DFT results

## Al$_{3}$Cu$_{4}$ (space group No. 148)
r2SCAN results
field gradient Vzz (Al): 0.13 ×10²¹ V/m²
field gradient's asymmetry (Al): 0.12
quadrupole coupling size (Al): 0.476 MHz
highest NQR line (Al): 0.143 MHz

## Y$_{8}$Si$_{3}$Te$_{3}$S (space group No. 166)
r²SCAN+rVV10 results
field gradient Vzz (Si): 0.44 ×10²¹ V/m²
field gradient's asymmetry (Si): 0.79
field gradient Vzz (Te): -4.65 ×10²¹ V/m²
field gradient's asymmetry (Te): 0.18
field gradient Vzz (S): 0.17 ×10²¹ V/m²
field gradient's asymmetry (S): 0.00

## WTlRbBr$_{6}$ (space group No. 163)
r²SCAN+U+rVV10 results
field gradient Vzz (W): 28.6 ×10²¹ V/m²
field gradient's asymmetry (W): 0.00
field gradient Vzz (Br): 26.8 ×10²¹ V/m²
field gradient's asymmetry (Br): 0.36
quadrupole coupling size (Br): 200 MHz
highest NQR line (Br): 102 MHz

## FeRbTe$_{2}$ (space group No. 15)
r²SCAN+rVV10 results
field gradient Vzz (Rb): 1.13 ×10²¹ V/m²
field gradient's asymmetry (Rb): 0.35
quadrupole coupling size (Rb): 3.63 MHz
highest NQR line (Rb): 1.85 MHz
field gradient Vzz (Fe): -0.86 ×10²¹ V/m²
field gradient's asymmetry (Fe): 0.00

## AuBa$_{2}$Ge (space group No. 63)
r2SCAN results
field gradient Vzz (Ge): -12.3 ×10²¹ V/m²
field gradient's asymmetry (Ge): 0.63
quadrupole coupling size (Ge): 58.5 MHz
highest NQR line (Ge): 9.43 MHz

## PuAlF$_{6}$ (space group No. 225)
r²SCAN+U results
field gradient Vzz (Al): -0.29 ×10²¹ V/m²
field gradient's asymmetry (Al): 0.00
quadrupole coupling size (Al): 1.04 MHz
highest NQR line (Al): 0.311 MHz
field gradient Vzz (F): 8.62 ×10²¹ V/m²
field gradient's asymmetry (F): 0.02

## PdCo$_{3}$Sc$_{4}$ (space group No. 123)
r2SCAN results
field gradient Vzz (Sc): 0.07 ×10²¹ V/m²
field gradient's asymmetry (Sc): 0.23
quadrupole coupling size (Sc): 0.383 MHz
highest NQR line (Sc): 0.082 MHz
field gradient Vzz (Pd): 0.91 ×10²¹ V/m²
field gradient's asymmetry (Pd): 0.00

## BaCuRuF7 (space group Cc)
r2SCAN results
field gradient Vzz (Ba): -7.25 ×10²¹ V/m²
field gradient's asymmetry (Ba): 0.28
quadrupole coupling size (Ba): 41.4 MHz
highest NQR line (Ba): 20.9 MHz
field gradient Vzz (Cu): 20.1 ×10²¹ V/m²
field gradient's asymmetry (Cu): 0.94

## Ti4C (space group R-3m)
r2SCAN results
field gradient Vzz (C): 0.30 ×10²¹ V/m²
field gradient's asymmetry (C): 0.09

## GdSeCl (space group No. 59)
r²SCAN+rVV10 results
field gradient Vzz (Cl): -3.33 ×10²¹ V/m²
field gradient's asymmetry (Cl): 0.68
quadrupole coupling size (Cl): 6.58 MHz
highest NQR line (Cl): 3.54 MHz

## BiCO$_{3}$F (space group No. 189)
r2SCAN results
field gradient Vzz (Bi): -11.1 ×10²¹ V/m²
field gradient's asymmetry (Bi): 0.34
quadrupole coupling size (Bi): 113 MHz
highest NQR line (Bi): 18.7 MHz
field gradient Vzz (C): 4.10 ×10²¹ V/m²
field gradient's asymmetry (C): 0.12

## SnCaS$_{3}$ (space group No. 148)
r2SCAN results
field gradient Vzz (S): -10.5 ×10²¹ V/m²
field gradient's asymmetry (S): 0.71
quadrupole coupling size (S): 17.5 MHz
highest NQR line (S): 9.48 MHz

## AlBiS$_{2}$ (space group No. 156)
r²SCAN+rVV10 results
field gradient Vzz (Bi): 70.3 ×10²¹ V/m²
field gradient's asymmetry (Bi): 0.00
quadrupole coupling size (Bi): 717 MHz
highest NQR line (Bi): 120 MHz
field gradient Vzz (Al): 0.23 ×10²¹ V/m²
field gradient's asymmetry (Al): 0.00

## YCuGa (space group C2/m)
r2SCAN results
field gradient Vzz (Ga): 6.01 ×10²¹ V/m²
field gradient's asymmetry (Ga): 0.36
quadrupole coupling size (Ga): 24.9 MHz
highest NQR line (Ga): 12.7 MHz

## Ni2Mn3O8 (space group C2/m)
r²SCAN+U results
field gradient Vzz (Ni): 4.03 ×10²¹ V/m²
field gradient's asymmetry (Ni): 0.11
quadrupole coupling size (Ni): 15.8 MHz
highest NQR line (Ni): 7.90 MHz

## GaInRh (space group No. 62)
r2SCAN results
field gradient Vzz (Rh): 3.53 ×10²¹ V/m²
field gradient's asymmetry (Rh): 0.93
field gradient Vzz (In): -6.88 ×10²¹ V/m²
field gradient's asymmetry (In): 0.33
quadrupole coupling size (In): 128 MHz
highest NQR line (In): 21.2 MHz

## IrTiZr (space group No. 62)
r2SCAN results
field gradient Vzz (Zr): -3.23 ×10²¹ V/m²
field gradient's asymmetry (Zr): 0.20
quadrupole coupling size (Zr): 13.7 MHz
highest NQR line (Zr): 4.09 MHz
field gradient Vzz (Ti): 2.42 ×10²¹ V/m²
field gradient's asymmetry (Ti): 0.66

## Pd$_{5}$Mg$_{2}$ (space group No. 15)
r2SCAN results
field gradient Vzz (Mg): -0.23 ×10²¹ V/m²
field gradient's asymmetry (Mg): 0.57
quadrupole coupling size (Mg): 1.12 MHz
highest NQR line (Mg): 0.317 MHz

## SnFeNb$_{6}$ (space group No. 200)
r2SCAN results
field gradient Vzz (Sn): 0.13 ×10²¹ V/m²
field gradient's asymmetry (Sn): 0.05

## AgTe$_{2}$Se (space group No. 107)
r²SCAN+rVV10 results
field gradient Vzz (Ag): 4.08 ×10²¹ V/m²
field gradient's asymmetry (Ag): 0.00
field gradient Vzz (Se): -18.0 ×10²¹ V/m²
field gradient's asymmetry (Se): 0.00

## Rh$_{6}$LaSi$_{3}$Sb (space group No. 187)
r2SCAN results
field gradient Vzz (Sb): 2.90 ×10²¹ V/m²
field gradient's asymmetry (Sb): 0.00
quadrupole coupling size (Sb): 38.1 MHz
highest NQR line (Sb): 11.4 MHz

## RhYbSr$_{3}$O$_{6}$ (space group No. 167)
r2SCAN results
field gradient Vzz (Sr): 4.27 ×10²¹ V/m²
field gradient's asymmetry (Sr): 0.44
quadrupole coupling size (Sr): 31.5 MHz
highest NQR line (Sr): 5.17 MHz
field gradient Vzz (Rh): 5.45 ×10²¹ V/m²
field gradient's asymmetry (Rh): 0.00

## Hf$_{2}$CN (space group No. 166)
r2SCAN results
field gradient Vzz (Hf): 1.27 ×10²¹ V/m²
field gradient's asymmetry (Hf): 0.00
quadrupole coupling size (Hf): 103 MHz
highest NQR line (Hf): 22.1 MHz
field gradient Vzz (C): 0.18 ×10²¹ V/m²
field gradient's asymmetry (C): 0.00

## NiV$_{3}$Ti$_{2}$ (space group No. 166)
r2SCAN results
field gradient Vzz (Ti): -2.44 ×10²¹ V/m²
field gradient's asymmetry (Ti): 0.00
quadrupole coupling size (Ti): 14.6 MHz
highest NQR line (Ti): 3.13 MHz
field gradient Vzz (V): -3.46 ×10²¹ V/m²
field gradient's asymmetry (V): 0.25

## MgLaRbCl$_{6}$ (space group No. 163)
r²SCAN+rVV10 results
field gradient Vzz (Rb): -0.61 ×10²¹ V/m²
field gradient's asymmetry (Rb): 0.00
quadrupole coupling size (Rb): 1.96 MHz
highest NQR line (Rb): 0.982 MHz
field gradient Vzz (La): 5.55 ×10²¹ V/m²
field gradient's asymmetry (La): 0.00

## Cs3Y3PuO8 (space group R-3m)
r²SCAN+U results
field gradient Vzz (Cs): -20.5 ×10²¹ V/m²
field gradient's asymmetry (Cs): 0.30
quadrupole coupling size (Cs): 1.70 MHz
highest NQR line (Cs): 0.361 MHz
field gradient Vzz (Y): 11.0 ×10²¹ V/m²
field gradient's asymmetry (Y): 0.00

## PtZrSi$_{2}$ (space group No. 63)
r2SCAN results
field gradient Vzz (Zr): 3.12 ×10²¹ V/m²
field gradient's asymmetry (Zr): 0.82
quadrupole coupling size (Zr): 13.3 MHz
highest NQR line (Zr): 3.61 MHz

## Sn2OF2 (space group P21/m)
r²SCAN+rVV10 results
field gradient Vzz (O): 1.47 ×10²¹ V/m²
field gradient's asymmetry (O): 0.02
quadrupole coupling size (O): 0.911 MHz
highest NQR line (O): 0.273 MHz

## K$_{4}$RbH$_{5}$ (space group No. 12)
r2SCAN results
field gradient Vzz (Rb): 1.37 ×10²¹ V/m²
field gradient's asymmetry (Rb): 0.45
quadrupole coupling size (Rb): 4.42 MHz
highest NQR line (Rb): 2.29 MHz

## C$_{14}$H$_{15}$NO$_{6}$ (space group No. 2)
r²SCAN+rVV10 results
field gradient Vzz (N): -2.55 ×10²¹ V/m²
field gradient's asymmetry (N): 0.09
quadrupole coupling size (N): 1.26 MHz
highest NQR line (N): 0.972 MHz

## PbK$_{2}$Te$_{3}$O$_{12}$ (space group No. 166)
r2SCAN results
field gradient Vzz (K): -0.137 ×10²¹ V/m²
field gradient's asymmetry (K): 0.00
quadrupole coupling size (K): 0.200 MHz
highest NQR line (K): 0.100 MHz
field gradient Vzz (Pb): 3.17 ×10²¹ V/m²
field gradient's asymmetry (Pb): 0.00

## FeZr$_{2}$Ge$_{2}$ (space group No. 12)
r2SCAN results
field gradient Vzz (Fe): 2.75 ×10²¹ V/m²
field gradient's asymmetry (Fe): 0.53